Simulation summary

Within CCSD(T)//ωB97X-D3(BJ), the reaction HfOF2(g) → HfOF(g) + F(g) (remark: not checked against measurements) is found to have a BDE at 0 K of 6.34 eV.
La on Si's site in a stack of amorphous SiO2 between Ru(0001) electrodes with 1.1 more O per nm² (2.8 Å from the electrode's outer plane at interface 1, at a site bonded to 4 O, 10.5×10¹³ per cm²) was studied in PBEsol (remark: one site in one model; includes another atom's leaving its site; only its sign was checked against measurements), where its ΔΦB,n (> 0 when the effective work function increases) equals 0.31 eV.
H3PO4-induced Si–O bond scission in Si(CH3)2F–OSiH3 (low-k OSG cluster model) in water (3 further explicit waters, etchant at 1 mol/L, associative path) was studied in ωB97M-V/C-PCM//B3LYP-D4 (remark: this method missed its lab check), where its reactant-complex free energy at 25 °C, referenced to the free reactants equals 32.3 kJ mol⁻¹, its free energy ΔG of the reaction intermediate referenced to infinitely separated reactants (adduct, 25 °C) equals 89.1 kJ mol⁻¹, its Gibbs free energy of TS2 (Si–O bond cleavage with 3 H transfers) relative to the separated reactants at 25 °C equals 96.0 kJ mol⁻¹ and its ΔGPC relative to isolated reactants (T = 25 °C) equals 25.6 kJ mol⁻¹.
surface-bound NH on the (111) facet of rhodium (1.01 nm² cell) was studied in rev-vdW-DF2 (remark: the surface itself rearranges), where its work function at a coverage of 11.9 per nm² equals 2.43 eV, its average Bader charge per adsorbate at a coverage of 11.9 nm⁻² equals -0.53 e, its work function at a coverage of 12.9 per nm² equals 2.33 eV and its average Bader charge per adsorbate at a coverage of 12.9 nm⁻² equals -0.53 e.
interstitial C at the coincidence interface of B20 CoSi(001) with bcc Ta(110) (one solute atom per 1.15 nm², matched at 6:15 surface cells, rotated by 1°, Ta strained by 2.7% and -3.2%) was studied in PBEsol (remark: not checked against measurements; an idealized interface, with no sites tried inside the Ta; the interface was relaxed in a higher electronic state), where its segregation energy of the most favorable segregation site, with respect to an interstitial site in bulk CoSi (negative for binding) equals -5.11 eV.
gaseous WOF⁺ (triplet, cation of: fluorooxotungsten) was studied in ωB97X-D3(BJ), where its W partial atomic charge (Hirshfeld) equals 1.25 e, its O partial atomic charge (Hirshfeld) equals -0.15 e, its F partial atomic charge (Hirshfeld) equals -0.11 e, its Hirshfeld spin on W equals 1.97, its Hirshfeld spin on O equals -0.04 and its Hirshfeld spin on F equals 0.07.
The Al_{i} defect in ZnTe (in the growth that favours it most, with chemical potentials relative to the elements of 0 eV for Al) was studied in r²SCAN+rVV10 with HSE06 band edges (remark: a lower state may be missing; the guest may have taken a host atom's site; not checked against measurements), where its formation energy E_f of the defect with charge +2 for a Fermi level at the top of the valence band equals 0.66 eV, its formation energy E_f of the defect with charge +1 for a Fermi level at the top of the valence band equals 1.23 eV and its defect formation energy at mid-gap equals 2.39 eV.
Within PBEsol (partly with r²SCAN force constants) + T-matrix and Boltzmann transport, the C_{P} defect in cubic AlP (charge -1, no free-carrier scattering, 1e20 defects/cm³) (remark: the same calculation in r2SCAN missed its lab check on dopants that give free carriers; the defect's scattering is probably a little low) is found to have an average rate of phonon scattering by defects at 1 THz of 0.049 ns⁻¹, an average rate of phonon scattering by defects at 1.5 THz of 0.32 ns⁻¹, an average rate of phonon scattering by defects at 2 THz of 1.4 ns⁻¹, an average rate of phonon scattering by defects at 3 THz of 14 ns⁻¹, an average rate of phonon scattering by defects at 4 THz of 63 ns⁻¹ and an average rate of phonon scattering by defects at 6 THz of 180 ns⁻¹.
substitutional In at a site 2.2 Å below the Nb(110) surface was studied in BEEF-vdW on rescaled rev-vdW-DF2 geometries (remark: the same calculation in rev-vdW-DF2 missed its lab check on pure metals), where its substitution energy E_sub with InH3 gas minus 3/2 H2 as the In reservoir and solid Nb as the Nb reservoir equals -1.57 eV and its segregation energy ΔE_seg referenced to a like site 4.6 Å beneath the surface (negative values favour this site) equals 0.48 eV.
A Ga atom (bonded to 4 O; 2.57 Å from the defect) at interstitial H (charge +1; as a hydroxyl; nearest metals Zn at 2.4 Å, Zn at 2.4 Å, In at 2.5 Å, Ga at 2.6 Å and Ga at 2.9 Å) in melt-quenched amorphous InGaZnO4 (quench rate 3 K/ps) was studied in r2SCAN (remark: not checked against measurements; a learned potential made the glass; includes a lasting rearrangement of the glass; without the cell's charged background, about 0.2 eV higher per unit of positive charge; with the core hole its sign may differ), where its Ga 1s BE shift (initial state only) vs. mean Ga BE of the defect-free film equals -0.26 eV and its ΔEB(Ga 1s, initial state) with respect to the same site in the defect-free cell equals 0.11 eV.
Within CCSD(T)//PBE0-D3(BJ), the gas-phase reaction SnCl4 + H2O → SnCl3(OH) + HCl (remark: not checked against measurements; the barrier from the reactants' complex may be much higher) is found to have an enthalpy of activation, ΔH‡, at T = 298 K for a single step, with separated reactants as the zero of enthalpy of 66.7 kJ mol⁻¹.
nitrogen-doped 2H-MoSe2 (P63/mmc) at a doping level of 5.0×10²⁰ atoms/cm³ (1.56% Se-site substitution) (bulk layered crystal, periodic array of neutral dopants, at the undoped r2SCAN+rVV10 lattice, no spin-orbit coupling) was studied in LAK on r²SCAN+rVV10 geometries (remark: not checked against measurements; its carriers are neither clearly free nor bound), where its magnetic moment per impurity atom equals 0.90 Bohr magnetons, its N magnetic moment equals 0.15 Bohr magnetons and its local magnetic moment on the neighbors of N equals 0.03 Bohr magnetons.